{"formula": "orthorhombic LiCaCl3", "sg": "Cmc2_1", "xc": "r²SCAN+D3(BJ)", "formation energy [eV/atom]": -2.47}
{"formula": "tetragonal Ni4N3", "sg": "I4/mmm", "xc": "DFT-PBEsol", "volume [Å³/atom]": 8.5}
{"formula": "rhombohedral Rh2CoNiAl4", "sg": "R-3m", "xc": "DFT-r2SCAN", "density [g/cm³]": 7.180, "mean distance to the nearest neighbour [Å]": 2.516, "lattice constant a [Å]": 4.133, "lattice constant c [Å]": 20.23, "mean distance from the Ni site to its 14 nearest neighbours [Å]": 2.703}
{"formula": "trigonal Mg2Y3Al", "sg": "P-3m1", "xc": "DFT-PBEsol", "density of states within about 0.2 eV of the Fermi level [states/eV per atom]": 0.962, "shear modulus (Hill average) [GPa]": 31.91, "Young's modulus (Hill average) [GPa]": 79.45, "elastic constant C11 [GPa]": 111.8, "elastic constant C12 [GPa]": 29.31, "elastic constant C13 [GPa]": 15.73}
{"formula": "MgCr5S8", "sg": "F-43m", "xc": "MACE-MPA-0 (machine-learned potential)", "volume [Å³/atom]": 18.8}
{"formula": "Ni5Co2Pt4", "sg": "Cm", "case": "on the lattice of Ni5Co2Cu4", "xc": "DFT-r2SCAN", "theoretical band gap [eV]": 0.00}
{"formula": "monoclinic ordered Ge0.75Si0.25", "sg": "P2_1/m", "case": "+2% biaxial strain in the (001) plane, other dimensions held", "xc": "DFT (LDA)", "energy relative to the unstrained cell [meV/atom]": 10.16, "mean in-plane stress, positive in tension [GPa]": 3.659}
{"formula": "orthorhombic Lu2NiIrAl4", "sg": "Amm2", "case": "-1.5% biaxial strain in the (010) plane", "xc": "DFT-r2SCAN", "density of states within about 0.2 eV of the Fermi level [states/eV per atom]": 0.493, "energy relative to the unstrained cell [meV/atom]": 4.337, "mean in-plane stress, positive in tension [GPa]": -2.353}
{"formula": "BeHg3TeS3", "sg": "Amm2", "xc": "DFT-PBEsol", "remark": "doubtful: the gap is so narrow that the bands may be crossed or inverted", "theoretical smallest direct gap [eV]": 0.056}
{"formula": "BaNbS3", "sg": "Pm-3m", "case": "+1% biaxial strain in the (001) plane", "xc": "HSE12s", "volume [Å³/atom]": 23.0}
{"formula": "tetragonal YBiO4", "sg": "I4_1/amd", "case": "-1.6% biaxial strain in the (001) plane", "xc": "DFT-HSE06", "theoretical band gap [eV]": 2.46}
{"formula": "HfAuGeSi", "sg": "P4/nmm", "xc": "r²SCAN+rVV10", "theoretical band gap [eV]": 0.00}
{"formula": "La5Ni2Ag2In2", "sg": "Pbam", "xc": "DFT-PBE", "magnetic moment [μB/atom]": 0.00}
{"formula": "orthorhombic thallium(III) oxychloride (TlOCl)", "sg": "Pmmn", "xc": "r²SCAN+D3(BJ)", "bulk modulus [GPa]": 31}
{"formula": "hexagonal InHF2", "sg": "P6_3/mmc", "xc": "Hartree-Fock", "elastic constant C33 [GPa]": 20.71, "elastic constant C44 [GPa]": 1.90, "Poisson's ratio (Hill average)": 0.396, "longitudinal speed of sound in a polycrystal [km/s]": 2.513, "transverse speed of sound in a polycrystal [km/s]": 1.044, "elastic Debye temperature [K]": 124.9}
{"formula": "orthorhombic disodium diselenide (NaSe)", "sg": "Cmce", "xc": "DFT (LDA)", "remark": "doubtful: it relaxed to a cell whose proportions differ from the given one's by over 8%", "transverse speed of sound in a polycrystal [km/s]": 1.863, "elastic Debye temperature [K]": 223.3}